According to r²SCAN, GePBr in Pnma has a density of 3.82 g/cm³ and a cohesive energy of 3.15 eV/atom.

According to r²SCAN+rVV10, CsAgHfTe₂Se in P2₁/m has a volume of 31.2 Å³ per atom.

According to r²SCAN, a (101)-oriented surface of Rh₂ZnTe in I4/mmm has a surface energy of 0.31 J/m².

At the r²SCAN level, CaSn₃Te₄ in I4̄3m shows a magnetic moment of 0.00 μB per atom.

According to r²SCAN, a (102̄)-oriented surface of W₅Ni₂Rh₂Ir₇ in Pm (spin polarisation off) has a surface energy of 3.18 J/m².

According to HSE06, Cs2Nd2Se3S in R-3m (remark: 4f levels left out) has a theoretical least direct gap of 2.62 eV and a theoretical band gap with spin-orbit coupling of 2.49 eV.

At the r²SCAN+rVV10 level, Cs₃BiTe₃ in P2₁3 shows a shear modulus of 5 GPa and a Young's modulus of 12 GPa.

According to r²SCAN+rVV10, Cs₃K₃Mg₅F₁₆ in I4mm has an elongation of the equilibrium shape of 1.

According to HSE06, stannous sulfate in Pnma has a formation energy of -1.40 eV per atom. When it is measured, the formation enthalpy is -887 kJ/mol (298.15 K).

At the r²SCAN+rVV10 level, HfSb5Se12 in P-1 shows a magnetic moment of 0.00 μB per atom.

According to r²SCAN+rVV10, tin telluride in Ama2 has a density of 6.37 g/cm³, an energy above competing phases of 22 meV/atom and a cohesive energy of 3.25 eV/atom. In experiments on SnTe (Fm-3m), the density is 6.5 g/cm³ and the cohesive energy is 568 kJ/mol (heats of formation).

According to r²SCANh, Ag₁₂Hg₅PdGe₆S₂₄ in P1 has a magnetic moment of 0.00 μB per atom.

At the r²SCAN+rVV10 level, LiZnGa₃As₄ in P4̄3m shows a density of 5.18 g/cm³ and a cohesive energy of 3.20 eV/atom.

At the r²SCAN+rVV10 level, Cs₇K₂Ag₃As₂I₆ in R3̄m shows a formation energy of -1.18 eV per atom.

At the r²SCAN+rVV10 level, Cd₂Ga₃As₃Se₂ in Imm2 shows a volume of 24.6 Å³ per atom.

According to r²SCAN, CsZr₂N₃ in P6̄m2 has a magnetic moment of 0.00 μB per atom.

According to r²SCAN+rVV10, a neutral In vacancy in HgCd3In8Se16 in P-42m has a change of the net moment by a vacancy of 1 μB.

At the r²SCAN+rVV10 level, Na₂NiRh₃Si₄ in Pmm2 shows a formation energy of -0.47 eV per atom.

According to r²SCAN, Mg3Pt5B in Pmc21 has a shear modulus of 57 GPa and a Young's modulus of 154 GPa.

According to r²SCAN, a (0001)-oriented surface of La₃Ge₂ in R3̄ has a work function of 2.58 eV.

According to r²SCAN, ThNpO₄ in Fd3̄m has a formation energy of -3.93 eV per atom.

According to HSE06+D3, CsK4SbTe in P4/mmm has a theoretical least direct gap of 1.35 eV, a theoretical band gap with spin-orbit coupling of 1.17 eV, a density of 3.25 g/cm³ and an energy above competing phases of 33 meV/atom.

At the r²SCAN level, Li₂GaBS₄ in Pc shows an electron effective mass of 0.79 electron masses.

According to r²SCAN+U+rVV10, TlNi₂GeO₃(AsO₄) in P31c has a formation energy of -1.42 eV per atom.